We ran r2SCAN on r2SCAN+rVV10 geometries on a surface Ti atom (bonded to 5 O, and to Si of the adsorbate; 1.2 Å below the adsorbate-free surface's top heavy atom) beside the adsorbed product of the step Si2Cl6 → SiCl3* + SiCl3* (SiCl3 = trichlorosilyl) on bare (110) surface of rutile TiO2 (surface coverage 0.87 nm⁻²) (remark: the product may have lower forms) and found that its ground-state partial charge on Ti from Bader analysis is 2.18 e and its final-state Bader charge of Ti, including the core-hole charge is 1.90 e.
We ran r2SCAN on r2SCAN+rVV10 geometries on a surface Ti atom (bonded to 5 N, and to Cl of the adsorbate; level with the adsorbate-free surface's top heavy atom; one of 4 alike) beside intact adsorbed WCl5 on pristine TiN (100) facet (surface coverage 0.86 nm⁻²) and found that its ground-state partial charge on Ti from Bader analysis is 1.85 e, its final-state Bader charge of Ti, including the core-hole charge is 1.47 e, its ground-state μ_spin(Ti) is -0.08 Bohr magnetons and its Ti local magnetic moment (spin part, with core hole) is -0.34 Bohr magnetons.
When a Ti atom (bonded to 4 N, and to 2 O of the surface) of intact adsorbed Ti(NMe2)4 on bare monoclinic ZrO2(-111) (coverage 0.75 per nm²) is calculated with r2SCAN on r2SCAN+rVV10 geometries, the ground-state partial charge on Ti from Bader analysis is 2.14 e, the final-state Bader charge of Ti, including the core-hole charge is 1.88 e and the core-hole-induced increase in the adsorbate's Bader electron count (overestimates CT) is 0.34.